DFT results

Co₂Mg₃ (P3̄m1, #164) by r²SCAN (remark: doubtful) -> average volume per atom 17.8 Å³ per atom
cubic Laves phase Co₂Zr by PBEsol+DMFT -> maximum dynamically screened moment of a d shell in the paramagnetic state 0.233 Bohr magnetons, max. instantaneous d moment 1.479 Bohr magnetons, quasiparticle mass enhancement 1/Z 1.413
LiSb3O4Br2 (Amm2) by HSE06 -> D_calc 5.625 g/cm^3, average distance from each atom to its closest neighbor 2.344 Å, cell length a 5.326 Å, b-axis length 5.337 Å, lattice constant c 12.38 Å, first-shell ⟨d⟩ at the Br site 3.595 Å
Ga2As2Se3Te3 (P2/m) by MS0 -> average DOS within approximately ±0.2 eV of the Fermi level 0.354 states/eV per atom
IrO₈SSe (Cm, #8) by rev-vdW-DF2 -> ΔEf -0.80 eV per atom
La₂O₆SnSr (R3̄, #148) by PBEsol -> elastic modulus C13 39.38 GPa, elastic modulus C33 137.9 GPa, elastic modulus C44 38.20 GPa, isotropic Poisson ratio (VRH) 0.284, isotropic aggregate VP 5.059 km/s, transverse wave speed cT in a polycrystalline solid 2.777 km/s
CoLaSi₂ (Cmcm, #63) by PBEsol -> average volume per atom 17.4 Å³ per atom
LiRhSnTi (F4̄3m, #216) by PBEsol -> static relative permittivity 32.8
CrSe₄Zn₃ (P4̄3m, #215), no spin by r²SCAN (remark: doubtful: it includes the strain energy of another functional's geometry) -> energy relative to the FM-initialized state 2229 meV per Cr atom
Ge₄HfTa₄TiZr₂ (P4mm, #99), -2% uniaxial strain along [100] by PET-MAD-S 1.6 (machine-learned potential) -> strain energy per atom -0.292 meV per atom, applied uniaxial stress (σ > 0 for tension) 0.067 GPa
Cl₅GaNa₄ (C2/m, #12) by PBEsol -> average volume per atom 22.7 Å³ per atom
FeSi (Pm-3m), +1.5% biaxial strain in the (111) plane, other dimensions held by r²SCAN (remark: doubtful: the k-mesh, or the interpolation on it, may be too coarse) -> average DOS within approximately ±0.2 eV of the Fermi level 0.258 states/eV per atom, average Fermi velocity 1.564 10⁵ m/s
CS2 (Pbcn), at 2 GPa by r²SCAN+D3(BJ) -> average volume per atom 22.0 Å³ per atom
Br₂CrFGa (P4/mmm, #123), spins alternating (100) planes by r²SCAN (remark: doubtful: it includes the strain energy of another functional's geometry) -> energy relative to the FM-initialized state 54.96 meV per Cr atom
Ba₃Ge₂Si₂ (Immm, #71) by r²SCAN -> average DOS within approximately ±0.2 eV of the Fermi level 0.504 states/eV per atom
CuPt₅Si (P4/mmm, #123) by HSE06 -> calculated band gap Eg 0.00 eV
Pt5LiAg2 (I4/mmm), -3% biaxial strain in the (001) plane by PBEsol -> average volume per atom 14.5 Å³ per atom
C₁₄H₁₂Ag₂F₆N₄O₄ (P1̄, #2) by rVV10 (remark: doubtful) -> effective mass of electrons 5.14 m_0
HfIn₂MgO₆ (R3̄, #148), -1.5% uniaxial strain along [1-100] by HSE06 -> average volume per atom 12.3 Å³ per atom
C₅H₄Br₂OS₂ (C2/c, #15) by GW (G₀W₀@PBE) -> calculated minimum vertical band gap 4.404 eV
Al₂CuNi (Cmme, #67) by r²SCAN+rVV10 -> ΔEf -0.38 eV per atom
NO₂SrTa (Ima2, #46) by r²SCAN -> average volume per atom 13.2 Å³ per atom
Al₆CeLaMn₂ (Fm3̄m, #225) by PBEsol -> spin polarisation near the Fermi level 70.31 %, arithmetic mean of the Voigt and Reuss shear moduli 61.88 GPa, isotropic Young's modulus in the Voigt–Reuss–Hill (VRH) scheme 152.8 GPa, elastic modulus C11 253.9 GPa, elastic modulus C12 17.16 GPa, elastic modulus C44 38.83 GPa
BaCu₂Nb₂O₇ (I4/mmm, #139) by TASK -> calculated band gap Eg 0.00 eV